Simulation summary

## SrRuTeO6 (space group P312, No. 149), at 20 GPa
PBEsol results
lowest optical phonon frequency at Γ (imaginary shown as negative): 65.33 cm⁻¹

## Zr3N (space group R-3c, No. 167)
PBEsol results
lowest optical phonon frequency at Γ (imaginary shown as negative): 108.1 cm⁻¹
e-ph resistivity at room temperature (I ∥ ab): 64.97 μΩ cm
ρ_ph(300 K) along c: 41.34 μΩ cm
electron-phonon interaction constant lambda: 0.505
300 K electron mean free path: 2.957 nm

## YAsO3 (space group R3m, No. 160)
r²SCAN results
lowest optical phonon frequency at Γ (imaginary shown as negative): 145.4 cm⁻¹
average high-frequency dielectric constant: 3.227
n_∞ (orientational average): 1.796
refractive index difference n_e − n_o: -0.080

## Sn2AsI (space group R-3m), on the lattice of Pb2AsI
PBEsol results
lowest optical phonon frequency at Γ (imaginary shown as negative): 27.89 cm⁻¹

## tetradymite Bi2Te2S, +3.6% shear strain between [11-20] and [0001]
BEEF-vdW results
lowest optical phonon frequency at Γ (imaginary shown as negative): 31.75 cm⁻¹

## AgZnCl3 (space group Cmc2_1, No. 36)
vdW-DF2 results
lowest optical phonon frequency at Γ (imaginary shown as negative): 20.18 cm⁻¹

## chalcopyrite LiInTe2 (space group I-42d), +1.6% biaxial strain in the (110) plane
r2SCAN+D3(BJ) results
lowest optical phonon frequency at Γ (imaginary shown as negative): 44.86 cm⁻¹
average high-frequency dielectric constant: 6.440
n_∞ (orientational average): 2.538

## NiAs-type PtSn (space group P63/mmc), +1.6% biaxial strain in the (11-20) plane, other dimensions held
PET-OMAD-S (machine-learned potential) results
lowest optical phonon frequency at Γ (imaginary shown as negative): 72.37 cm⁻¹

## tau-MnAl
LDA results
lowest optical phonon frequency at Γ (imaginary shown as negative): 298.8 cm⁻¹

## PdCu4Bi (space group F-43m)
PET-OMAD-S (machine-learned potential) results
lowest optical phonon frequency at Γ (imaginary shown as negative): 59.04 cm⁻¹

## WMoRu2 (space group P4/mmm)
SOGGA results
lowest optical phonon frequency at Γ (imaginary shown as negative): 127.4 cm⁻¹

## CsRbCa2Sb2 (space group P4mm)
PET-OMat-S (machine-learned potential) results
lowest optical phonon frequency at Γ (imaginary shown as negative): 44.10 cm⁻¹

## Pd2AgZn (space group Fm-3m, No. 225)
HISS results
lowest optical phonon frequency at Γ (imaginary shown as negative): 140.5 cm⁻¹

## BaCaOS (space group P6_3mc, No. 186)
SevenNet-0 (machine-learned potential) results
lowest optical phonon frequency at Γ (imaginary shown as negative): 46.34 cm⁻¹

## Ca2ZnTe2S (space group Immm, No. 71)
WC results
lowest optical phonon frequency at Γ (imaginary shown as negative): -120.8 cm⁻¹

## Hf2ScN (space group P63/mmc), -2.4% uniaxial strain along [11-20]
PBEsol results
lowest optical phonon frequency at Γ (imaginary shown as negative): 35.77 cm⁻¹